Computed values

formula, case, method, remark, result
(0001)-oriented α-Al2O3 with a hydroxylated surface (15.3 bridging OH sites/nm²), "band of the bend of CH bonded to two C (the 7th highest in wavenumber of 9 such; one mode per cell) at the reacting site after the step O-H* + SiPh(OMe)3 → O-SiPh(OMe)2* + MeOH, cell covering 1.4 square nanometres", r2SCAN+rVV10, not checked against measurements; the product may have lower forms, out-of-plane IR intensity per cell 0.7 km/mol
hydroxylated (101) face of α-cristobalite SiO2 with 4.9 OH nm⁻² present as single silanols, "band of the O-H stretch of weakly hydrogen-bonded OH bonded to Si (one mode per cell) at the reacting site before the step O-SiMe3* + MgCp2 → O-Mg(C5H5)* + Si(C5H5)Me3 (earlier: SiMe3(NMe2) binds at O-H and loses NMe2 as HNMe2), cell covering 1.6 square nanometres", rev-vdW-DF2, not checked against measurements, out-of-plane IR intensity per cell 1.2 km/mol
"4H-SiC(0001), with one OH on each top Si atom", "band of the bend of OH bonded to Si (mixed with the Si-O stretch of OH bonded to Si; the lower in wavenumber of 2 such; one mode per cell) at the reacting site after the step O-H* + SiMe3(NMe2) → O-SiMe3* + HNMe2, 1.0 nm² cell", r2SCAN+rVV10, not checked against measurements; an idealized termination; the product may have lower forms, out-of-plane IR intensity per cell 15 km/mol
"OH/NH-terminated β-Si3N4(0001) (6.0 OH nm⁻², 6.0 NH nm⁻²)", "band of the O-H stretch of hydrogen-bonded OH bonded to Si (3 modes per cell) at the reacting site before the step O-H* + HfCl4 → O-HfCl3* + HCl, cell covering 1.5 square nanometres", HSE06-D3(BJ), not checked against measurements, out-of-plane IR intensity per cell 12 km/mol
Si(001)(2×1)-H, "band of the bend of SiH bonded to three Si (4 modes per cell) at the reacting site after the step H* + H* → H2(g) (with one atom from each of two neighbouring top atoms that aren't dimerised (SiH-H and SiH-H); each site atom also has an outer H), cell covering 2.4 square nanometres", rev-vdW-DF2, not checked against measurements; the product may have lower forms, out-of-plane IR intensity per cell 0.4 km/mol
bare Ir(111), "band of the symmetric N-C stretch of CH3 bonded to N (one mode per cell) at the reacting site before the step NMe2* + H* → HNMe2 (earlier: HNMe2 dissociates at a bond to H), 1.0 nm² cell", rev-vdW-DF2, not checked against measurements, out-of-plane IR intensity per cell 5.4 km/mol
bare Rh(111), "band of the C-H stretch of CH3 bonded to two Rh (the lower in wavenumber of 2 such; one mode per cell) at the reacting site before the step Me* + H* → CH4 (earlier: CH4 dissociates at a bond to H), 1.0 nm² cell", r2SCAN+rVV10, not checked against measurements, out-of-plane IR intensity per cell 1.7 km/mol
"hydroxylated monoclinic HfO2(-111), with 2.3 terminal OH and 2.3 bridging OH per nm²", "band of the bend of OH bonded to two Hf (the 3rd highest in wavenumber of 4 such; one mode per cell) at the reacting site after the step O-H* + SiH3(NSi2H6) → O-SiH3* + disilazane, 1.3 nm² cell", rev-vdW-DF2, not checked against measurements; the product may have lower forms, out-of-plane IR intensity per cell 20 km/mol
amorphous InGaZnO4 with 6.9 OH per nm², "band of the skeletal bend at N bonded to two C and Si (mixed with the skeletal bend at Si bonded to two C, N and O; one mode per cell) at the reacting site before the step O-H* + O-SiMe2(NMe2)* → (O)2SiMe2* + HNMe2 (earlier: SiMe2(NMe2)2 binds at O-H and loses NMe2 as HNMe2), 1.2 nm² cell", rev-vdW-DF2, "not checked against measurements; one small patch, and a learned potential made the glass", out-of-plane IR intensity per cell 5.5 km/mol
bare AlN(10-10), "band of the C-H stretch of CH3 bonded to N (the 4th highest in wavenumber of 6 such; 2 modes per cell) at the reacting site after the step Hf(NMe2)4 → Hf(NMe2)3* + NMe2*, cell covering 0.9 square nanometres", rev-vdW-DF2, not checked against measurements; the product may have lower forms, out-of-plane IR intensity per cell 27 km/mol
clean Ge(001)-2×1, "band of the bend of GeH bonded to B and two Ge (mixed with the Ge-B stretch of BH2 bonded to two Ge; skeletal bend at GeH bonded to B and two Ge; the lower in wavenumber of 2 such; one mode per cell) at the reacting site after the step BH3(g) → BH2* + H* (at the two atoms of one dimer (bare Ge and bare Ge)), 2.6 nm² cell", rev-vdW-DF2, "not checked against measurements; other bonds also changed, which the equation doesn't show; the product may have lower forms", out-of-plane IR intensity per cell 0.3 km/mol
bare molybdenum (110) substrate, "band of the skeletal bend at O bonded to Al, C and two Mo (mixed with the rock of CH3 bonded to C; one mode per cell) at the reacting site after the step AlMe2(OiPr) → AlMe(OiPr)* + Me*, cell covering 1.1 square nanometres", rev-vdW-DF2, not checked against measurements; the product may have lower forms, out-of-plane IR intensity per cell 1.8 km/mol
bare GaN(10-10), "band of the antisymmetric C-H stretch of CH3 bonded to N (the highest in wavenumber of 3 such; 2 modes per cell) at the reacting site after the step Hf(NMe2)4 → Hf(NMe2)3* + NMe2*, cell covering 1.0 square nanometres", PBEsol, "not checked against measurements; the product may have lower forms; rough, from few k-points", IR intensity per cell summed over both in-plane directions 33 km/mol
"Ru(0001)-(2×2)-O (hcp hollow, 1/4 ML)", "band of the Si-O stretch of O bonded to three Ru and Si (mixed with the symmetric Ru-O stretch of O bonded to three Ru and Si; one mode per cell) at the reacting site after the step SiMe3(NMe2) → SiMe3* + NMe2*, cell covering 1.0 square nanometres", rev-vdW-DF2, not checked against measurements; the product may have lower forms, out-of-plane IR intensity per cell 69 km/mol
bare aluminum (111) substrate, "band of the skeletal bend at C bonded to Al and O (mixed with the skeletal bend at Al bonded to 9 Al and C; motion of the slab's own bonds; one mode per cell) at the reacting site after the step Mo(CO)6 → Mo(CO)5* + CO*, cell covering 1.1 square nanometres", rev-vdW-DF2, not checked against measurements; the product may have lower forms, out-of-plane IR intensity per cell 0.1 km/mol